{"compound": "MgZnO2", "space_group": "Pm", "system": "+0.75% shear strain between [001] and [010]", "method": "PBEsol", "electron effective mass [m_0]": 0.25}